DFT results

With r2SCAN+rVV10 with HSE06 band edges, we obtain for WTeSe/WSeS bilayer a CBO (WTeSe relative to WSeS) of 0.0778 eV. With r2SCAN meta-GGA, we obtain for Zr6In2N [Fm-3m] (remark: the magnetic order is undecided) a total magnetic moment per atom of 0.11 μB/atom. With r2SCAN meta-GGA, we obtain for a-Sr2Y2O5/4H-SiC (remark: a learned potential made the glass) a mass density of the insulator of 4.57 g/cc and a high-frequency dielectric constant of the insulator of 3.48. With r2SCAN meta-GGA, we obtain for Fe3CoSi8 [C2/m] a calculated bandgap energy of 0.00 eV. With r2SCAN+rVV10, we obtain for Fm-3m NaH(100) on Pnma Ba3GeO(010) a separation work of 0.442 J/m^2, a minimum distance across the interface d_min of 2.34 angstrom and an interface dipole Δ of 0.162 eV. Calculations on PtSi(101) [Pnma] on SiGe(110) [F-43m] with r2SCAN+rVV10 with HSE06 band edges (remark: this method failed a lab check: a barrier's change between two metals on one substrate) yield a φBn of 0.870 eV and a φBp of 0.139 eV. Calculations on Pm-3m RbCaF3(100) on Fm-3m SnF3(100) with r2SCAN+rVV10 with HSE06 band edges yield a VBO (RbCaF3 relative to SnF3) of -3.20 eV and a CBO (RbCaF3 relative to SnF3) of 1.55 eV. Calculations on the 1T-TaS2–1L ZrS3 interface with r2SCAN+rVV10 yield an energy per unit area to separate the interface into unrelaxed slabs of 0.276 J/m^2, an interfacial separation d_int of 3.29 angstrom and a work function Φ of the contact of 5.20 eV. With r2SCAN+rVV10 with HSE06 band edges, we obtain for the NaCl(100) [Fm-3m]/BaO(100) [Fm-3m] heterojunction, lattice match 2 a VBO (NaCl relative to BaO) of -2.80 eV and a CBO (NaCl relative to BaO) of 0.655 eV. With r2SCAN+rVV10, we obtain for a film of Co(0001) [P63/mmc] on LaGa2(0001) [P6/mmm] a separation work of 3.42 J/m^2, a minimum distance across the interface d_min of 2.52 angstrom and a Φ(Co) − Φ(LaGa2) of 0.743 eV. Calculations on the Ti/ZnSe(110) interface with r2SCAN with HSE06 band edges (remark: this method failed a lab check: a barrier's change between two contacts on one III–V crystal; this method failed a lab check: a barrier's change between two nitrides or other such compounds on Si or Ge) yield a φBn of 0.462 eV and a φBp of 1.83 eV. With r2SCAN meta-GGA, we obtain for the (1 3 1) face of V5B6 [Cmmm] a WF of 4.66 eV.